DFT results

We ran HSE06-D3(BJ)//r2SCAN+rVV10 on the reaction ZrBr* + F* + SiBr4(g) → ZrBr2* + SiFBr3(g) at a top Zr atom (originally bonded to 6 F; already out on the surface, 6.4 Å from its lattice site) on fluorinated m-ZrO2(-111), F areal density 18.0 × 10¹⁴ cm⁻² (rebuilt surface geometry, in-plane cell area 1.33 nm²) (remark: not checked against measurements; the surface has many rebuilt forms, and lower ones may exist; the surface is metastable, as it has a lower form) and found that its ligand uptake energy (negative = exothermic) is -0.29 eV.

We ran rev-vdW-DF2//r2SCAN+rVV10 on the reaction Hf* + dmpe(g) → Hf(dmpe)* (dmpe = 1,2-bis(dimethylphosphino)ethane) at a top Hf atom (originally bonded to 4 O and 3 Cl) on chlorinated m-HfO2(-111), Cl areal density 9.2 × 10¹⁴ cm⁻² (1.31 nm² surface cell) (remark: not checked against measurements; includes the strain of a crowded layer; may include a rearrangement of the surface) and found that its ligand uptake energy (negative = exothermic) is -2.38 eV.